| crystal | space group | system | experiment | functional | remark | result |
|---|---|---|---|---|---|---|
| Co2Se3 (cobalt(III) selenide) | P21/m, #11 | +1% [001] uniaxial strain, lateral dimensions fixed | - | DFT-r2SCAN | - | avg. NN distance rNN 2.351 Å; minimum first-shell distance around Co 2.328 Å; longest Co bond length in the first coordination shell 2.812 Å |
| YSc2Pd3 | P4/mmm | at 5 GPa | - | DFT-PBEsol | - | density of states within about 0.2 eV of the Fermi energy 0.664 states/eV per atom |
| WMo2S2Se4 | Cm, #8 | (001) in-plane biaxial strain of -3.6%, no out-of-plane cell relaxation | - | HSE06+D3 | - | computed bandgap 1.43 eV |
| Ti2Ru3Ni2Al3 | P4mm | - | - | PET-OMat-S (machine-learned potential) | - | enthalpy of formation -0.69 eV/atom |
| TiNbMo2O6 | R3 | - | - | DFT-PBEsol | - | computed bandgap 0.00 eV |
| Ag6AsPS6 | R3 | - | - | DFT-PBEsol | - | average electron effective mass 0.45 m₀ |
| MgCo2BiO6 | R3, #146 | - | - | DFT-r2SCAN | - | cell volume per atom 10.1 A^3/atom |
| Ag2S3 | Immm, #71 | - | - | DFT (LDA) | - | enthalpy of formation 0.10 eV/atom |
| SiTe2 | I4/mcm | - | - | DFT (LDA) | - | cell volume per atom 25.2 A^3/atom |
| Zr2VNi4Si4 | Imm2, #44 | - | - | MACE-MPA-0 (machine-learned potential) | - | Voigt–Reuss–Hill shear modulus 99.22 GPa; aggregate Young's modulus Y (VRH) 247.3 GPa; ν (Hill average) 0.246; longitudinal acoustic velocity (polycrystalline average) 6.794 km/s; shear sound speed (polycrystalline) 3.942 km/s; θD from the mean sound velocity 544.0 K |
| AuPd4 | Immm, #71 | - | - | EAM (force field) | - | θD from the mean sound velocity 238.7 K |
| Cu3AgPb2Te6 | P1, #1 | +3% [001] uniaxial strain, lateral dimensions fixed | - | DFT-PBEsol | - | density of states within about 0.4 eV of the Fermi energy 0.561 states/eV per atom; E(ε) − E(0) 5.744 meV atom⁻¹; stress along the uniaxial loading direction (positive for tension) 1.900 GPa |
| Cu2HgPbS3Se | Cm, #8 | - | - | DFT-PBEsol | - | cell volume per atom 22.5 A^3/atom |
| Ti2Sn | P63/mmc, #194 | - | - | PBEsol+DMFT | - | maximum long-time d-shell magnetic moment in the paramagnetic phase 0.233 μ_B; maximum instantaneous local moment of a d shell 1.693 μ_B; quasi-particle mass in units of the bare band mass 1.267 |
| RbIrS2 | P-3m1, #164 | - | - | HISS | - | average electron effective mass 0.43 m₀ |
| V2Sn | I4/mmm, #139 | - | - | DFT-HSE06 | - | density of states within about 0.2 eV of the Fermi energy 0.372 states/eV per atom; avg. Fermi velocity vF 5.405 10⁵ m/s |
| LaInWO6 | P312, #149 | - | - | PET-OMat-S (machine-learned potential) | - | minimum optical phonon frequency ω_min at the Γ point (imaginary modes negative) 73.77 cm-1 |
| V2WRu3Si3 | Amm2, #38 | - | - | OFR2 | doubtful: the average over energy may be far from the value at the Fermi level itself, and can even change the other way | density of states within about 0.2 eV of the Fermi energy 0.932 states/eV per atom |
| V2PdNi3 | P4/mmm | - | - | DFT-PBEsol | - | cell volume per atom 11.8 A^3/atom |
| BaCd2P2 | P-3m1, #164 | -1.5% isotropic strain within the (11-20) plane | - | PET-OMAD-S (machine-learned potential) | - | E(ε) − E(0) 3.799 meV atom⁻¹; average in-plane stress (σxx + σyy)/2 (tensile > 0) -1.689 GPa |
| CV2 | Pbcn | +2% uniaxial strain along [100] | - | DFT-PBEsol | - | density of states within about 0.4 eV of the Fermi energy 0.676 states/eV per atom; E(ε) − E(0) 3.809 meV atom⁻¹; stress along the uniaxial loading direction (positive for tension) 6.186 GPa |
| Pb5Se3Te2 | C2/m, #12 | external pressure of 1.5 GPa | - | GW (G0W0@r2SCAN) | - | computed Eg^dir 0.830 eV |
| ScSb5Te9 | P3m1, #156 | - | - | r2SCAN+D3(BJ) | - | average electron effective mass 0.19 m₀ |
| Ag2SbOF5 | Imm2, #44 | - | - | AM05 | - | computed Eg^dir 1.061 eV |
| orthorhombic Bi2Se3 | Pnma | +1.5% uniaxial strain along [010] | unstrained Bi2Se3 (tetradymite, R-3m): band gap = 0.27 eV (298 K) | r2SCAN0 | - | computed bandgap 2.33 eV |
| Na2SnBrI3 | I4mm, #107 | - | - | DFT-r2SCAN | - | computed bandgap 1.11 eV |
| Mo2Ga2C | P63/mmc, #194 | - | - | DFT-r2SCAN | - | density of states within about 0.2 eV of the Fermi energy 0.389 states/eV per atom |
| MgMnSi | P4/nmm, #129 | - | - | DFT-r2SCAN | - | a-axis lattice constant 3.838 Å; lattice constant c 6.426 Å; crystallographic density Dx 3.766 g cm⁻³; avg. NN distance rNN 2.542 Å |
| Ca3Ga3Si2SbO14 | P321, #150 | - | - | DD-RSH-CAM | - | computed Eg^dir 7.545 eV |
| Cu2MoCl6 | R-3 | +0.75% biaxial strain in the (0001) plane | - | r2SCAN+D3(BJ) | - | net spin moment 0.22 μB/atom |
| SnPb3Se2Te2 | Cmmm | - | - | MACE-MPA-0 (machine-learned potential) | - | Voigt–Reuss–Hill shear modulus 20.20 GPa; aggregate Young's modulus Y (VRH) 51.77 GPa; ν (Hill average) 0.281; longitudinal acoustic velocity (polycrystalline average) 2.995 km/s; shear sound speed (polycrystalline) 1.652 km/s; θD from the mean sound velocity 172.0 K |
| Ca2MoSeO8 | I-4, #82 | sheared by +1.8% between the [110] and [001] axes | - | DFT-HSE06 | - | computed bandgap 5.54 eV |